DFT results

compound & space group & theory & result \\
\hline
IrCuAcO5 & #2 & r2SCAN meta-GGA & abs(m_spin) on Cu (SOC) 0.49 μB; abs(m_spin) on Ir (SOC) 0.66 μB \\
Rb3Cu2CoF9 & C2 & r²SCAN+U & Cu-site Vzz -23.3 ×10²¹ V/m²; electric field gradient asymmetry η at the copper nucleus 0.66; magnitude of CQ(Cu) 124 MHz; frequency of the uppermost Cu NQR line 66.1 MHz; Co-site Vzz 9.05 ×10²¹ V/m²; electric field gradient asymmetry η at the cobalt nucleus 0.12 \\
SrFe2As2 (Sr-122) & #139 & r2SCAN meta-GGA & As-site Vzz 0.92 ×10²¹ V/m²; electric field gradient asymmetry η at the arsenic nucleus 0.40; magnitude of CQ(As) 6.95 MHz; frequency of the uppermost As NQR line 3.56 MHz \\
AuF3 (gold trifluoride) & #167 & r2SCAN meta-GGA & abs(m_spin) on Au (SOC) 0.50 μB \\
C18H17NO4 & P21 & r²SCAN+rVV10 & V/N 9.1 Å³/atom \\
Pt2YCe & #38 & r2SCAN meta-GGA & Ce 5d orbital occupancy per atom 2.3; centre of gravity of the occupied Ce 5d states with respect to the Fermi energy -2.85 eV; Ce 4f orbital occupancy per atom 1.1; centre of gravity of the occupied Ce 4f states with respect to the Fermi energy -0.59 eV; Y 4d orbital occupancy per atom 1.9; centre of gravity of the occupied Y 4d states with respect to the Fermi energy -2.57 eV \\
PdNiLa2N & #123 & r2SCAN meta-GGA & formation energy from the elements -0.88 eV per atom \\
FeMnSrAs2 & #119 & r2SCAN meta-GGA & V/N 20.8 Å³/atom \\
Cr2VB6 & #191 & r2SCAN meta-GGA & B0 250 GPa \\
Bi2PtPd9 & #123 & r2SCAN meta-GGA & reflectivity for light of wavelength 450 nm 63 %; reflectivity for light of wavelength 550 nm 66 %; reflectivity for light of wavelength 633 nm 64 %; reflectivity for light of wavelength 650 nm 64 % \\
Zn8Au3Ag2 & #12 & r2SCAN meta-GGA & Ag 4d orbital occupancy per atom 9.8; centre of gravity of the occupied Ag 4d states with respect to the Fermi energy -5.60 eV; Au 5d orbital occupancy per atom 9.8; centre of gravity of the occupied Au 5d states with respect to the Fermi energy -5.13 eV; Zn 3d orbital occupancy per atom 10; centre of gravity of the occupied Zn 3d states with respect to the Fermi energy -7.83 eV \\
C10H8N2O2S2Sn & #2 & r²SCAN+rVV10 & average Bader charge of N -0.73 e; average Bader charge of H 0.10 e; average Bader charge of Sn 1.20 e; average Bader charge of C 0.13 e; average Bader charge of O -0.71 e; average Bader charge of S -0.22 e \\